Simulation summary

[r2SCAN] ZrNb2W [P4/mmm]: Nb quadrupolar coupling constant CQ (absolute value) = 18.5 MHz, highest Nb NQR frequency = 3.09 MHz, electric field gradient (EFG) Vzz at tungsten nuclei = 2.42 ×10²¹ V/m², quadrupole asymmetry parameter for tungsten = 0.00
[r2SCAN] Zr2V3Fe [R-3m, no. 166]: V quadrupolar coupling constant CQ (absolute value) = 1.99 MHz, highest V NQR frequency = 0.415 MHz, electric field gradient (EFG) Vzz at iron nuclei = -0.77 ×10²¹ V/m², quadrupole asymmetry parameter for iron = 0.00
[r2SCAN] Hf2ZnIn [P4/mmm, no. 123]: Zn quadrupolar coupling constant CQ (absolute value) = 14.1 MHz, highest Zn NQR frequency = 4.23 MHz, electric field gradient (EFG) Vzz at indium nuclei = -13.1 ×10²¹ V/m², quadrupole asymmetry parameter for indium = 0.00, In quadrupolar coupling constant CQ (absolute value) = 245 MHz, highest In NQR frequency = 40.8 MHz
[r2SCAN] Hf2ZrCu9 [R-3m, no. 166]: Zr quadrupolar coupling constant CQ (absolute value) = 7.34 MHz, highest Zr NQR frequency = 2.20 MHz
[r2SCAN] MnPd3Ga2 [P4/mmm]: Ga quadrupolar coupling constant CQ (absolute value) = 4.79 MHz, highest Ga NQR frequency = 2.40 MHz
[r2SCAN] Sr2Ru2Ge2N [C2/m, no. 12]: Ru quadrupolar coupling constant CQ (absolute value) = 17.2 MHz, highest Ru NQR frequency = 4.94 MHz, electric field gradient (EFG) Vzz at germanium nuclei = 7.64 ×10²¹ V/m², quadrupole asymmetry parameter for germanium = 0.19, Ge quadrupolar coupling constant CQ (absolute value) = 36.2 MHz, highest Ge NQR frequency = 6.02 MHz
[r2SCAN] Ba2CuAu4Ga3 [P-4m2, no. 115]: Cu quadrupolar coupling constant CQ (absolute value) = 14.2 MHz, highest Cu NQR frequency = 7.12 MHz
[r2SCAN] Hf3NiPd2Al3 [P-62m]: Ni quadrupolar coupling constant CQ (absolute value) = 8.99 MHz, highest Ni NQR frequency = 4.49 MHz, electric field gradient (EFG) Vzz at palladium nuclei = 11.8 ×10²¹ V/m², quadrupole asymmetry parameter for palladium = 0.00, Pd quadrupolar coupling constant CQ (absolute value) = 189 MHz, highest Pd NQR frequency = 56.7 MHz
[r2SCAN] Zr2Ni2InBi [I-42d, no. 122]: Ni quadrupolar coupling constant CQ (absolute value) = 12.9 MHz, highest Ni NQR frequency = 7.35 MHz, electric field gradient (EFG) Vzz at indium nuclei = -1.46 ×10²¹ V/m², quadrupole asymmetry parameter for indium = 0.00, In quadrupolar coupling constant CQ (absolute value) = 27.2 MHz, highest In NQR frequency = 4.53 MHz
[r²SCAN+rVV10] KPb2InBr6 [R3, no. 146]: In quadrupolar coupling constant CQ (absolute value) = 15.8 MHz, highest In NQR frequency = 2.63 MHz
[r2SCAN] Gd2RuPt [P4/mmm]: Ru quadrupolar coupling constant CQ (absolute value) = 39.0 MHz, highest Ru NQR frequency = 11.7 MHz
[r²SCAN+U+rVV10] Rb2CuBrCl3 [Aea2, no. 41]: Br quadrupolar coupling constant CQ (absolute value) = 183 MHz, highest Br NQR frequency = 92.1 MHz
[r²SCAN+rVV10] C11H11NOS2 [P-1]: N quadrupolar coupling constant CQ (absolute value) = 2.29 MHz, highest N NQR frequency = 2.03 MHz
[r²SCAN+U] Ni(BF4)F [C2/c, no. 15]: B quadrupolar coupling constant CQ (absolute value) = 0.103 MHz, highest B NQR frequency = 0.059 MHz
[r2SCAN] Sr2CaF7 [C2/m, no. 12]: Ca quadrupolar coupling constant CQ (absolute value) = 1.65 MHz, highest Ca NQR frequency = 0.353 MHz
[r2SCAN] SmRu3B2 [P6/mmm, no. 191]: B quadrupolar coupling constant CQ (absolute value) = 0.143 MHz, highest B NQR frequency = 0.072 MHz